TaMoN [P4/nmm], Ag substituting for Ta, 1 in 8 by DFT-r2SCAN => substitution energy 4.15 eV